Calculated properties

When an O atom (bonded to 3 In and 1 Zn; 3.71 Å from the defect) at an O vacancy holding two H (charge 0; as two H on metals; the missing O was bonded to 3 In and 1 Zn; nearest metals In at 2.1 Å, In at 2.1 Å, Zn at 2.3 Å, In at 2.5 Å and Zn at 2.9 Å) in amorphous multicomponent oxide with In, Ga and Zn cations in a mole ratio of 3:1:1 is calculated with r2SCAN meta-GGA (remark: such values missed their lab check; a learned potential made the glass), the quadrupole coupling C_Q of ¹⁷O is -2.77 MHz and the field-gradient asymmetry η is 0.34.

We ran PBEsol on r²SCAN geometries on dissolved Li in NiSi2 (space group Fm-3m) (rich limits set by the pure elements or spontaneous vacancies, ignoring other compounds) (remark: the same calculation in r2SCAN missed its lab check; may not be converged with the cell's size; this route is in doubt) and found that its equilibrium activation energy of diffusion by Si vacancies, from its most stable site (Ni-rich) is 1.61 eV and its equilibrium activation energy of diffusion by Si vacancies, from its most stable site (Si-rich) is 2.29 eV.

When an ordered monolayer of the carboxylic acid C12H22O2 (R-COOH → RCOO* + H*, R = undec-10-enyl, H* on a surface anion) on bare rutile SnO2(110) is calculated with r²SCAN+rVV10 on rev-vdW-DF2 geometries (remark: not checked against measurements; sensitive to the slab's thickness; a small difference, which magnifies errors), the reaction energy per added molecule (on going from 2.33 to 3.11 per nm², negative if favourable) is -2.5 eV.

When Be at the coincidence interface of Cu(111) with bcc Ta(110) (one solute atom per 0.78 nm², matched at 14:10 surface cells, rotated by 10.2°, Ta strained by 3.1% and -2.7%) is calculated with DFT (PBEsol) (remark: the same calculation in r2SCAN missed its lab check; an idealized interface, with no sites tried inside the Ta; the conductor would break within itself first), the Rice-Wang change in the work of separation per solute atom (negative if embrittling) (solute on the Ta fracture surface) is 0.97 eV.

We ran r²SCAN on HSE06 geometries on the Sn_In-C_O associate in cubic diindium trioxide (charge 0, spin 1/2, on the In site with 6 O at a mean 2.18 Å, about C1 symmetry, nucleus: O with 1 Sn at 2.16 Å and 3 In at 2.16 to 2.29 Å, 2.88 Å from the atom with the most spin) and found that its quadrupole coupling eQVzz/h of ¹⁷O is 1.78 MHz and its net spin on the atom (in its Voronoi cell) is 0.053 electrons.

When wz-ZnO with Sn and compensating vacancies on 2.08% and 2.08% of the cation lattice sites, respectively (cell and ions relaxed to zero stress, single Zn46SnO48 SQS cell) is calculated with DFT-LDA (remark: not checked against measurements; the gap is narrow, which makes responses unsure), the static permittivity perpendicular to c (at fixed strain) is 9.76 and the static permittivity along c (at fixed strain) is 10.50.

We ran rev-vdW-DF2//r²SCAN+rVV10 on the reaction Sn-O-H* + Zr(NMe2)4 → Sn-O-Zr(NMe2)3* + HNMe2 (next cycle's ligand exchange; following O-H* + SnCl4 → O-SnCl3* + HCl and then O-SnCl3* + H2O → O-SnCl2(OH)* + HCl and then O-SnCl2(OH)* + H2O → O-SnCl(OH)2* + HCl and then O-SnCl(OH)2* + H2O → O-Sn(OH)3* + HCl; the grafted Sn is bonded to one O and one OH of the surface) on (101)-oriented alpha-cristobalite SiO2 with a silanol number of 4.9 OH/nm2 (all single silanols) (computational cell spanning 1.63 nm^2) (remark: r2SCAN+rVV10 missed its lab check on barriers; no saddle was found; the barrier from the intact adsorbed state is unknown; the starting surface has a lower form) and found that its overall barrier (largest rise from any state to a later one, desorption included) is 1.19 eV.

We ran PBEsol ΔSCF on r²SCAN+rVV10 geometries on a C atom (in C5H7CuO2; bonded to O and 2 C, and to W of the surface) of the adsorbed product of the step Cu(acac)2 → Cu(acac)* + acac* on clean W(110) surface (adsorption density 0.88 nm⁻²) (remark: its lab check passed, but had no case like this; the product may have lower forms) and found that its core-level C 1s binding energy (from the Fermi level, calibrated to one measured line) is 285.10 eV.

When the reaction Mn(CF3COO)* + Cl* + CF3COOH(g) → Mn(CF3COO)2* + HCl(g) at a top Mn atom (originally bonded to 5 Cl) on MnCl2(10-14) surface (in-plane supercell area: 1.58 nm2) is calculated with HSE06-D3(BJ)//r²SCAN+rVV10 (remark: not checked against measurements), the reaction energy of the ligand's uptake is 0.28 eV.

When a Ti atom (in C6H18N3Ti; bonded to 3 N, and to O of the surface) of the adsorbed product of the step O-H* + Ti(NMe2)4 → O-Ti(NMe2)3* + HNMe2 on AlN(10-10), with one OH on each top Al and one H on each top N (coverage 1.08 per nm²) is calculated with r²SCAN+rVV10 (remark: the surface is metastable, as it has a lower form; the product may have lower forms), the shortest bond length Ti-N is 1.89 Å, the longest bond length Ti-N is 1.94 Å, the bond length Ti-O (to the surface) is 1.80 Å and the height above the adsorbate-free surface's top heavy atom is 1.8 Å.

When the B_Hf defect in m-hafnium(IV) oxide (q = +3, B off its site (vacancy plus neighbouring interstitial), free-carrier scattering excluded, defect density 1×10²⁰ cm⁻³, lattice axes a < b < c) is calculated with HSE06 (partly with r²SCAN force constants) + T-matrix and Boltzmann transport (remark: the same calculation in r2SCAN missed its lab check on dopants that give free carriers; the defect's scattering is probably a little low; the host's anharmonic force constants fit less well than usual), the lattice thermal conductivity at 300 K (along a) is 9.36 W/(m K), the lattice thermal conductivity at 300 K (along b) is 9.55 W/(m K) and the lattice thermal conductivity at 300 K (perpendicular to a and b) is 8.13 W/(m K).

We ran LDA + Landauer transport on Mn on the Si sublattice at the (131) twin in C54 TiSi2 (1.37 solute atoms per nm², with a the shortest axis and c the longest) (remark: the same calculation in r2SCAN missed its lab check on pure metals' clean boundaries; what a magnetic solute adds depends strongly on the functional; may not be converged) and found that its specific resistance of one spin channel alone (spin up) is 3.80 fΩ m² and its specific resistance of one spin channel alone (spin down) is 3.82 fΩ m².